- Al2Ga3Sb5 (100) (C2), slab thickness = 4.8 Å: rev-vdW-DF2 (remark: doubtful: it includes the strain energy of another functional's geometry) surface energy 0.83 J/m2
- RuTa4 (110) (I4/m), slab thickness = 5.1 Å: GGA-PBEsol surface energy 3.45 J/m2
- PdNb (100) (C2/m), slab thickness = 9.1 Å: HSE (remark: doubtful: it includes the strain energy of another functional's geometry) surface energy 1.98 J/m2
- AuZr3 (110) (P4/mmm), slab thickness = 11.3 Å: r2SCAN+SOC surface energy 1.68 J/m2
- TiHfGe (10-10) (P-62m), slab thickness = 12.1 Å: PET-OMat-S (machine-learned potential) surface energy 2.03 J/m2
- Ag5Se (P-62m), (10-10) surface, 4.4 Å film: rMS-RPBEl (remark: doubtful: it includes the strain energy of another functional's geometry) surface energy 0.83 J/m2
- Cu4Ni4Pd (110) (I4/mmm), slab thickness = 10.7 Å: MACE-MPA-0 (machine-learned potential) surface energy 2.20 J/m2
- ZrPdSb (Pnma), (001) surface, 7.9 Å film: r2SCAN+SOC (remark: doubtful: it includes the strain energy of another functional's geometry) surface energy 1.52 J/m2
- Ni5Ru4V4 (100) (I4/m), slab thickness = 4.6 Å: GGA-PBEsol surface energy 3.08 J/m2
- Au4Y2Mg3 (10-10) (P-3m1), slab thickness = 4.1 Å: r²SCAN surface energy 1.13 J/m2
- InCuAgHf (110) (F-43m), slab thickness = 9.2 Å: PET-OMAD-S (machine-learned potential) surface energy 1.26 J/m2
- Zn4AgLa5 (110) (P4/mmm), slab thickness = 5.3 Å: HSE12s (remark: doubtful: it includes the strain energy of another functional's geometry) surface energy 0.87 J/m2
- Au4Pd2Ti (100) (C2/m), slab thickness = 4.5 Å: mBEEF (remark: doubtful: it includes the strain energy of another functional's geometry) surface energy 1.26 J/m2
- Mo3Nb2Ta (010) (Amm2), slab thickness = 8.0 Å: r2SCAN+SOC (remark: doubtful: it includes the strain energy of another functional's geometry) surface energy 3.19 J/m2
- cotunnite-type manganous fluoride (010) (Pnma), slab thickness = 10.5 Å: MACE-MPA-0 (machine-learned potential) (remark: not the ground state; doubtful: the cells may differ in a second way, such as a distortion that only some of them made, so their differences needn't come from the stated change) surface energy 0.09 J/m2
- InIrO4 (001) (P2/c), slab thickness = 7.9 Å: HSE (remark: doubtful: it includes the strain energy of another functional's geometry) surface energy 1.17 J/m2
- ZnPt6La2 (0001) (P-3m1), slab thickness = 12.1 Å: PET-MAD-S 1.6 (machine-learned potential) surface energy 1.03 J/m2
- Cu2NiSr (10-10) (R-3m), slab thickness = 5.9 Å: GGA-PBEsol surface energy 1.45 J/m2
- NiPt5GeSi2 (100) (I-4m2), slab thickness = 5.8 Å: GGA-PBEsol (remark: doubtful: the cell's symmetry or starting geometry may have kept it from a lower structure) surface energy 1.67 J/m2
- Ti4IrCu (P4/mmm), (110) surface, 6.4 Å film: SevenNet-l3i5 (machine-learned potential) surface energy 1.60 J/m2
- WRu3Si2 (P4/mmm), (101) surface, 11.0 Å film: DFT-LDA (remark: doubtful: it includes the strain energy of another functional's geometry) surface energy 3.13 J/m2
- PtY2 (001) (Pnma), slab thickness = 17.4 Å: r2SCAN+D3(BJ)-ATM (remark: doubtful: it includes the strain energy of another functional's geometry) surface energy 1.18 J/m2
- AuNiSr3 (010) (C2/m), slab thickness = 8.2 Å: GGA-PBEsol surface energy 0.58 J/m2
- NiScC2 (100) (P4/nmm), slab thickness = 8.3 Å: SG4 (remark: doubtful: it includes the strain energy of another functional's geometry) surface energy 2.27 J/m2